Calculated properties

HSE12 gives LaAg4 (space group I4/mmm) a density of states within about 0.2 eV of the Fermi level of 0.380 states/eV per atom.
rev-vdW-DF2+U+SOC predicts that hexagonal ErHBr$_2$ (space group P6$_3$/mmc) has a largest spin moment on one atom of 2.794 μB and a largest orbital moment on one atom, in size of 2.138 μB.
DFT-PBEsol gives orthorhombic IrY$_2$Si (space group Amm2) a density of states within about 0.2 eV of the Fermi level of 0.682 states/eV per atom and a mean Fermi velocity of 3.115 10⁵ m/s.
PET-OMat-S (machine-learned potential) gives rhombohedral InSbSe$_2$ (space group R$\bar{3}$m) a formation energy of -0.3 eV per atom.